[r²SCAN] Au1 Co1 F6, free-standing 2D crystal: EA = 7.29 eV
[rMS-RPBEl] monoclinic Ca2 Co1 O6 Te1 [P2₁/c], (010) facet, 8.4 Å thick film: EA = 4.31 eV